Simulation summary

We ran ωB97M-V without VV10//ωB97X-D3(BJ) on gaseous InEt (name: ethylindium) and found that its molecular dipole moment is 0.26 D.
When an S atom (bonded to O and Si of the surface) of reacted atomic S (turned into HOS (with OH from the slab, on Si)) on SiO2(101) (α-cristobalite, single SiOH: 4.9 nm⁻²) (coverage = 0.61/nm2) is calculated with PBEsol ΔSCF on r2SCAN+rVV10 geometries (remark: not checked against measurements; other products may be lower), the S 2p3/2 binding energy shift relative to S bonded to 2 H in gas-phase H2S is -0.66 eV.
When the reaction vtms* → Si(CH3)2(CHCH2)* + CH3* on Cu(111) (vtms: vinyltrimethylsilane, SiC5H12) is calculated with r2SCAN+rVV10//rev-vdW-DF2 (remark: the same calculation in rev-vdW-DF2 missed its lab check), the barrier height from the adsorbed reactant to the transition state is 1.32 eV and the apparent activation energy relative to the gas-phase reactant is 0.41 eV.
We ran r2SCAN+rVV10 on layered hexagonal phase of GaN with a scandium cation fraction of 41.7%, constrained to stay flat (epitaxially strained to the (0001) plane of the wurtzite phase at -1% biaxial strain, single Ga28Sc20N48 SQS) (remark: not checked against measurements) and found that its cell parameter a is 3.300 Å and its c is 4.852 Å.
We ran LC-ωPBE-D3(BJ)/SMD//B3LYP-D4 with no outer waters on the octahedral-to-trigonal-bipyramidal conversion [AlF2(OH)(H2O)3] → [AlF2(OH)(H2O)2] in water (both S = 0) (any H2O consumed or released counted as liquid water) (remark: not checked against measurements) and found that its standard Gibbs energy change (ΔG°, 25 °C) is -12.7 kJ/mol.
When the aqueous species RuF5(H2O)²⁻ (octahedrally coordinated, doublet spin state) is calculated with B3LYP-D4/C-PCM with no outer waters, the minimum Ru–F bond length is 1.999 Å, the longest Ru–F bond length is 2.040 Å and the d(Ru–OH2) is 2.152 Å.
We ran HSE06 on r2SCAN geometries on the intrinsic stacking fault on (111) in SiC in F-43m (under 3% tensile strain along the plane's normal, counting the work against that constant stress, repeated every 52 Å) (remark: not checked against measurements; a shift away from the gap comes only from the repetition; not converged with the faults' spacing) and found that its computed decrease in band gap is 0.016 eV, its ΔE_VBM (E_VBM minus that of the perfect crystal) is 0.050 eV and its conduction band offset relative to the perfect crystal (positive upward) is 0.034 eV.
When adsorbed HCl on Si-terminated tetragonal WSi2(112) is calculated with optB88-vdW//rev-vdW-DF2 (remark: the same calculation in rev-vdW-DF2 missed its lab check), the adsorption energy E_ads (negative = bound) is -0.30 eV.
We ran HISS on F on O's site in amorphous In-Zn oxide (In:Zn = 1:2) (at an O site originally bonded to Zn at 1.86 Å, Zn at 1.90 Å, Zn at 1.90 Å) (remark: a learned potential made the glass; not checked against measurements; one site in one model) and found that its transition level (+1/-1) below Ec is -0.93 eV.
We ran DFT-HSE06 on a Si atom (bonded to 3 Si at 2.36 to 2.38 Å and 1 Ge at 2.38 Å; 2.6 Å from the defect's centre; 3.2 Å into the Si0.75Ge0.25 from the interface) at interstitial H (charge -1; 3.4 Å into the Si0.75Ge0.25 from the interface) in a stack of SiO2 on Si0.75Ge0.25(001) strained to Si (remark: one small model of the interface; the alloy is an ordered stand-in) and found that its Si IAO charge (ground state) is 0.01 e.
We ran scalar-relativistic r2SCAN on an isolated pair of neutral W and Re atoms (lowest electronic state found, the interaction energy over the bare nuclei's repulsion) (remark: not checked against measurements; lacks spin-orbit coupling, which matters here) and found that its screening function φ(1.8 Å) is -3.88e-05 and its screening function φ(2 Å) is -9.03e-05.
When gaseous MoMeCl4 (name: tetrachloro(methyl)molybdenum) is calculated with ωB97X-D3(BJ), the q_Hirshfeld(Mo) is 0.66 e, the Hirshfeld charge on the CH₃ ligand is -0.06 e, the algebraically smallest Hirshfeld charge of an individual chlorine atom is -0.18 e, the maximum Hirshfeld partial charge among the Cl atoms is -0.09 e, the Hirshfeld spin population on the Mo atom is 0.81 and the integrated Hirshfeld spin density on the methyl group is -0.01.
When the transition state of the gas-phase reaction CoCp(CO) + Si(OH)(NH2)3 → CoH(OSi(NH2)3)Cp(CO) (singlet path; second reactant: a molecular model of a silanol on nitride; surface modeled: silicon nitride) is calculated with ωB97X-D3(BJ), the absolute value of the imaginary frequency is 1173 cm-1 and the net charge of the first reactant fragment from Hirshfeld population analysis is 0.15 e.
We ran r2SCAN+rVV10 on wurtzite AlN with substitutional Ca (8.33% of cations) and substitutional O (8.33% of anions) (zero stress, one Al44Ca4N44O4 special quasirandom structure (SQS)) and found that its average Born effective charge of Al perpendicular to the c axis is 2.54 e, its Z*33(Al), mean, with axis 3 along c is 2.68 e, its average Born effective charge of Ca perpendicular to the c axis is 2.25 e, its Z*33(Ca), mean, with axis 3 along c is 2.32 e, its average Born effective charge of N perpendicular to the c axis is -2.54 e and its Z*33(N), mean, with axis 3 along c is -2.68 e.
We ran rev-vdW-DF2 on an ordered monolayer of the carboxylic acid C19H38O2 (R-COOH → RCOO* + H*, R = octadecyl, H* on a surface anion) on bare m-HfO2(-111) surface (2-molecule cell, 4.58 molecules/nm²) (remark: this kind of calculation missed its lab check) and found that its monolayer thickness (top atom of the uncoated surface to top atom of the molecules, excluding H) is 19.0 Å.
We ran DFT-r2SCAN on an O atom (bonded to 4 In; 3.16 Å from the defect) at an O vacancy holding one H (charge +1; as H on metal; the missing O was bonded to 2 In and 1 Ga; nearest metals Ga at 1.8 Å, In at 2.6 Å, In at 2.6 Å, Ga at 2.9 Å and In at 3.6 Å) in amorphous In-Ga-O with In:Ga = 3:1 (remark: not checked against measurements; a learned potential made the glass; without the cell's charged background, about 0.2 eV higher per unit of positive charge; with the core hole its sign may differ) and found that its initial-state O 1s core-level binding energy shift relative to the O average in the defect-free film is 0.34 eV and its change in the atom's initial-state O 1s binding energy on introducing the defect is 0.10 eV.